At the r2SCAN meta-GGA level, chromium on the aluminum sublattice at a threading edge dislocation with b = 1/3⟨11-20⟩ in AlN (P63mc) (Burgers vector 1/3⟨11-20⟩, line along [0001], glide plane (1-100), core structure: 4 ring, one defect per 10.0 Å of line) (remark: not checked against measurements) shows a core-site defect level (+1/0) above bulk Ev of 0.98 eV, a core-site defect level (0/-1) above bulk Ev of 2.74 eV, a bulk defect level (+2/+1) above Ev of 0.00 eV, a bulk defect level (+1/0) above Ev of 2.23 eV, a bulk defect level (0/-1) above Ev of 3.27 eV and a bulk defect level (-1/-2) above Ev of 4.48 eV.